PBEsol gives MnFe3 intermetallic (space group P-6m2, No. 187) a density of states N(E) averaged over approximately E_F ± 0.2 eV of 1.198 states/eV per atom and a ⟨v_F⟩ of 3.210 10⁵ m/s.